YbAl<sub>2</sub> (Fd-3m)
functional: PBE0
average volume per atom: 21.1 Å³ per atom